Compound & Space group & Theory & Computed E$_{gap}$ [eV] & experiment \\
\hline
WO3 & I4/mcm & DD-r2SCANH with spin-orbit coupling & 1.79 & WO3 (monoclinic, P21/c): band gap = 2.8 eV \\